DFT results

When As2Be2Ca [P-3m1, trigonal] (uniaxial [0001] strain of +1%) is calculated with PET-OMAD-S+D3(BJ) (machine-learned potential), the ΔE vs. the undeformed cell is 0.660 meV per atom and the uniaxial normal stress (compression negative) is 1.329 GPa.
When B8Re3W [Imm2, orthorhombic] (+2.4% equibiaxial strain in (001)) is calculated with PET-OMAD-S (machine-learned potential), the ΔE vs. the undeformed cell is 24.69 meV per atom and the average in-plane stress (σxx + σyy)/2 (tensile > 0) is 17.48 GPa.